DFT results

At the r2SCAN-D4/SMD//B3LYP-D4 with no outer waters level, the aqueous-phase ligand substitution step [Ni(H2O)6]²⁺ + C2H3N3 ⇄ [Ni(C2H3N3)(H2O)5]²⁺ + H2O (ligand, in any protonation state: 1,2,3-triazole) (remark: the same calculation in ωB97M-V/SMD missed its lab check; the method's mean absolute error on like measurements is 8.8 log units; a structure keeps a stray imaginary mode) shows a log10 of the stability constant at 25 °C of 2.6.

At the ωB97M-V/SMD//B3LYP-D4 with 12 explicit outer waters level, the aqueous equilibrium [Cu(H2O)4]⁺ + S2O3²⁻ ⇌ [Cu(S2O3)(H2O)3]⁻ + H2O (ligand, in any protonation state: thiosulfate) (remark: this method missed its lab check; the method's mean absolute error on like measurements is 1.8 log units) shows a log10 of the stability constant at 25 °C of 10.4 and a standard free energy of reaction (ΔG°_r, 25 °C) of -59.6 kJ/mol.

At the ωB97M-V/SMD//B3LYP-D4 with 12 explicit outer waters level, the aqueous-phase ligand substitution step [Co(NH2OH)(H2O)5]²⁺ + NH2OH ⇄ [Co(NH2OH)2(H2O)4]²⁺ + H2O (ligand, in any protonation state: hydroxylamine) (remark: this method missed its lab check; the method's mean absolute error on like measurements is 1.8 log units) shows a log10 of the stability constant at 25 °C of 3.1 and a standard free energy of reaction (ΔG°_r, 25 °C) of -18.0 kJ/mol.

At the LC-ωPBE-D3(BJ)/SMD//B3LYP-D4 with no outer waters level, [Cd(H2O)7]²⁺ + C2H6O7P2²⁻ = [Cd(C2H6O7P2)(H2O)4] + 3 H2O (aqueous) (ligand, in any protonation state: 1-hydroxyethane-1,1-diphosphonate) (remark: the same calculation in ωB97M-V/SMD missed its lab check; the method's mean absolute error on like measurements is 8.8 log units) shows a log10 of the stability constant at 25 °C of 16.3.

According to r2SCAN-D4/SMD//B3LYP-D4 with no outer waters, the aqueous equilibrium [Ir(NH3)2(H2O)4]³⁺ + NH3 ⇌ [Ir(NH3)3(H2O)3]³⁺ + H2O (remark: the same calculation in ωB97M-V/SMD missed its lab check; the method's mean absolute error on like measurements is 8.8 log units) has a log10 of the stability constant at 25 °C of 14.4.

At the PBE0-D3(BJ)/SMD//B3LYP-D4 with no outer waters level, the reaction [Ba(H2O)9]²⁺ + C5H7O2⁻ ⇌ [Ba(C5H7O2)(H2O)7]⁺ + 2 H2O in aqueous solution (ligand, in any protonation state: acetylacetonate) (remark: the same calculation in ωB97M-V/SMD missed its lab check; the method's mean absolute error on like measurements is 8.8 log units) shows a log10 of the stability constant at 25 °C of 5.9.

At the ωB97M-V/C-PCM//B3LYP-D4 with no outer waters level, the solution equilibrium [Sc(H2O)7]^3+ + C5H7O2^- <=> [Sc(C5H7O2)(H2O)5]^2+ + 2 H2O with water as the solvent (ligand, in any protonation state: acetylacetonate) (remark: the same calculation in ωB97M-V/SMD missed its lab check) shows a log10 of the stability constant at 25 °C of 31.4.

At the ωB97M-V/SMD//B3LYP-D4 with 12 explicit outer waters level, the aqueous equilibrium [Pd(H2O)4]²⁺ + CH2N5⁻ ⇌ [Pd(CH3N5)(OH)(H2O)2]⁺ + H2O (ligand, in any protonation state: 5-aminotetrazolate) (remark: this method missed its lab check; the method's mean absolute error on like measurements is 1.8 log units; a structure keeps a stray imaginary mode) shows a log10 of the stability constant at 25 °C of 8.6 and a standard free energy of reaction (ΔG°_r, 25 °C) of -49.3 kJ/mol.

According to ωB97M-V/SMD//B3LYP-D4 with 12 explicit outer waters plus a DLPNO-CCSD(T) correction found without them, the formation of [Au(C2H9N2)(OH)]⁺ from [Au(H2O)2]⁺ and C2H8N2 in aqueous solution with release of H2O (ligand, in any protonation state: ethylenediamine) (remark: the same calculation in ωB97M-V/SMD missed its lab check; the method's mean absolute error on like measurements is 2.3 log units; a structure keeps a stray imaginary mode) has a log10 of the stability constant at 25 °C of 19.6.

At the PBE0-D3(BJ)/SMD//B3LYP-D4 with no outer waters level, [Zn(C2H7NO)(H2O)4]²⁺ + C2H7NO = [Zn(C2H7NO)2(H2O)2]²⁺ + 2 H2O (aqueous) (ligand, in any protonation state: ethanolamine) (remark: the same calculation in ωB97M-V/SMD missed its lab check; the method's mean absolute error on like measurements is 8.8 log units) shows a log10 of the stability constant at 25 °C of 6.3.

According to LC-ωPBE-D3(BJ)/SMD//B3LYP-D4 with no outer waters, the solution equilibrium [In(H2O)6]^3+ + C3H6NO2^- <=> [In(C3H6NO2)(H2O)4]^2+ + 2 H2O with water as the solvent (ligand, in any protonation state: L-alaninate) (remark: the same calculation in ωB97M-V/SMD missed its lab check; the method's mean absolute error on like measurements is 8.8 log units) has a log10 of the stability constant at 25 °C of 20.4.

According to ωB97M-V/SMD//B3LYP-D4 with 12 explicit outer waters, the complex formation step NH2OH + [In(H2O)6]³⁺ ⇌ [In(NH2OH)(H2O)5]³⁺ + H2O in aqueous medium (ligand, in any protonation state: hydroxylamine) (remark: this method missed its lab check; the method's mean absolute error on like measurements is 1.8 log units) has a log10 of the stability constant at 25 °C of 3.7 and a standard free energy of reaction (ΔG°_r, 25 °C) of -21.0 kJ/mol.

At the PBE0-D3(BJ)/SMD//B3LYP-D4 with 12 explicit outer waters level, [Fe(H2O)6]²⁺ + C2H8N2 = [Fe(C2H8N2)(H2O)4]²⁺ + 2 H2O (aqueous) (ligand, in any protonation state: ethylenediamine) (remark: the same calculation in ωB97M-V/SMD missed its lab check; the method's mean absolute error on like measurements is 2.2 log units; a structure keeps a stray imaginary mode) shows a log10 of the stability constant at 25 °C of 9.7.

According to PBE0-D3(BJ)/SMD//B3LYP-D4 with 12 explicit outer waters, the reaction [Ni(H2O)6]²⁺ + C6H12NO4⁻ ⇌ [Ni(C6H12NO4)(H2O)2]⁺ + 4 H2O in aqueous solution (ligand, in any protonation state: bicinate) (remark: the same calculation in ωB97M-V/SMD missed its lab check; the method's mean absolute error on like measurements is 2.2 log units) has a log10 of the stability constant at 25 °C of 12.4.

At the ωB97M-V/SMD//B3LYP-D4 with no outer waters level, the reaction [Co(HO2)(H2O)5]²⁺ + HO2⁻ ⇌ [Co(H2O2)(O2)(H2O)4]⁺ + H2O in aqueous solution (ligand, in any protonation state: peroxide) (remark: this method missed its lab check; the method's mean absolute error on like measurements is 8.1 log units; a ligand is largely a radical, so the oxidation state is only formal) shows a log10 of the stability constant at 25 °C of 19.9 and a standard free energy of reaction (ΔG°_r, 25 °C) of -113.5 kJ/mol.

At the PBE0-D3(BJ)/SMD//B3LYP-D4 with no outer waters level, the solution equilibrium [Al(H2O)6]^3+ + C2H3O3^- <=> [Al(C2H3O3)(H2O)4]^2+ + 2 H2O with water as the solvent (ligand, in any protonation state: glycolate) (remark: the same calculation in ωB97M-V/SMD missed its lab check; the method's mean absolute error on like measurements is 8.8 log units) shows a log10 of the stability constant at 25 °C of 11.6.

According to LC-ωPBE-D3(BJ)/SMD//B3LYP-D4 with no outer waters, [Cd(H2O)7]²⁺ + C3H4N2 = [Cd(C3H4N2)(H2O)5]²⁺ + 2 H2O (aqueous) (ligand, in any protonation state: imidazole) (remark: the same calculation in ωB97M-V/SMD missed its lab check; the method's mean absolute error on like measurements is 8.8 log units) has a log10 of the stability constant at 25 °C of 7.0.

At the ωB97M-V/C-PCM//B3LYP-D4 with no outer waters level, the aqueous-phase ligand substitution step [Fe(NH3)3(H2O)3]²⁺ + NH3 ⇄ [Fe(NH3)4(H2O)2]²⁺ + H2O (remark: the same calculation in ωB97M-V/SMD missed its lab check; a species may have a lower form) shows a log10 of the stability constant at 25 °C of 2.7.

According to r2SCAN-D4/SMD//B3LYP-D4 with 12 explicit outer waters, the aqueous-phase conversion of [SnF(H2O)5]³⁺ to [SnF2(H2O)4]²⁺ by coordination of F⁻ and loss of H2O (remark: the same calculation in ωB97M-V/SMD missed its lab check; the method's mean absolute error on like measurements is 1.9 log units) has a log10 of the stability constant at 25 °C of 8.2.

At the ωB97M-V/SMD//B3LYP-D4 with no outer waters level, the complex formation step C3H4N2 + [Fe(C3H4N2)(H2O)5]³⁺ ⇌ [Fe(C3H4N2)2(H2O)4]³⁺ + H2O in aqueous medium (ligand, in any protonation state: imidazole) (remark: this method missed its lab check; the method's mean absolute error on like measurements is 8.1 log units) shows a log10 of the stability constant at 25 °C of 6.0 and a standard free energy of reaction (ΔG°_r, 25 °C) of -34.1 kJ/mol.

According to PBE0-D3(BJ)/SMD//B3LYP-D4 with no outer waters, the reaction [Y(H2O)8]³⁺ + C6H4O2²⁻ ⇌ [Y(C6H4O2)(H2O)7]⁺ + H2O in aqueous solution (ligand, in any protonation state: catecholate) (remark: the same calculation in ωB97M-V/SMD missed its lab check; the method's mean absolute error on like measurements is 8.8 log units) has a log10 of the stability constant at 25 °C of 23.3.

According to LC-ωPBE-D3(BJ)/SMD//B3LYP-D4 with no outer waters, [Ni(H2O)6]²⁺ + C5H7NO4²⁻ = [Ni(C5H7NO4)(H2O)3] + 3 H2O (aqueous) (ligand, in any protonation state: L-glutamate) (remark: the same calculation in ωB97M-V/SMD missed its lab check; the method's mean absolute error on like measurements is 8.8 log units) has a log10 of the stability constant at 25 °C of 24.1.

According to ωB97M-V/SMD//B3LYP-D4 with 12 explicit outer waters, the complexation reaction [Fe(CN)3(H2O)3] + CN⁻ → [Fe(CN)4(H2O)2]⁻ + H2O in water (ligand, in any protonation state: cyanide) (remark: this method missed its lab check; the method's mean absolute error on like measurements is 1.8 log units) has a log10 of the stability constant at 25 °C of 7.7 and a standard free energy of reaction (ΔG°_r, 25 °C) of -44.1 kJ/mol.

At the ωB97M-V/SMD//B3LYP-D4 with 12 explicit outer waters level, the replacement of H2O in [IrCl3(H2O)3] by Cl⁻ to form [IrCl4(H2O)2]⁻ in aqueous solution (remark: this method missed its lab check; the method's mean absolute error on like measurements is 1.8 log units) shows a log10 of the stability constant at 25 °C of -0.3 and a standard free energy of reaction (ΔG°_r, 25 °C) of 1.6 kJ/mol.